Computed values

Crystal & Case & Method & Remark & Result \\
\hline
interstitial H near the interface of Al2SiO5 on GaN(0001) & 5.0 Å into the amorphous Al2SiO5 from interface 1, the Ga face, (0001), of GaN against Al2SiO5, bonded to 1 O at charge +1, bonded to 1 Si at charge -1 & HSE & one site in one model; one charge is only metastable; the H stays a proton, with its electrons on the stack's own atoms; this method missed its lab check & transition level above valence band of GaN (+1/0) 5.37 eV; transition level below conduction band of GaN (+1/0) -2.16 eV; transition level above valence band of amorphous Al2SiO5 (+1/0) 6.23 eV; transition level below conduction band of amorphous Al2SiO5 (+1/0) -0.52 eV \\
Ga at the Si site near the Si₃N₄-on-GaN polar-face interfaces & interface 1 between GaN (Ga face, (0001)) and amorphous Si₃N₄, 4.0 Å into the Si₃N₄, 4 N nearest neighbours & r²SCAN & one site in one model; a metastable level in HSE06; the glass itself may hold the carrier; its rebonding leaves an atom further out short of a bond; involves a charge at which the stack's own anions bond to each other; the same calculation in HSE06 missed its lab check & transition level above valence band of GaN (+1/0) 1.53 eV \\
O vacancy with added F near the SiO₂/GaN(1-100) interface & within non-crystalline SiO₂, 0.7 Å from interface no. 1 & HISS & one site in one model; one charge is only metastable; the same calculation in HSE06 missed its lab check & transition level above valence band of GaN (+1/0) 4.09 eV \\